trigonal CaMg2N2 (P-3m1) | r2SCAN meta-GGA | density: 2.96 g/cm3 | signed distance to the hull of all other phases (positive above): -48 meV atom⁻¹ | cohesion energy: 4.00 eV atom⁻¹
tetragonal MnAl2 (P4/mmm), NSP calculation | r2SCAN meta-GGA | density: 3.90 g/cm3 | cohesion energy: 3.52 eV atom⁻¹ | density of states at the Fermi level: 0.514 per eV per atom